Simulation summary

Ga<sub>2</sub>SrSiN<sub>4</sub> (I-42m), fixed CaGa<sub>2</sub>SiN<sub>4</sub> cell; DFT (LDA); calculated E<sub>g</sub> 1.52 eV
La<sub>2</sub>CuGeAl<sub>6</sub> (P4mm); DFT-PBEsol (remark: without LO-TO splitting); highest Γ-point phonon frequency 347 cm^-1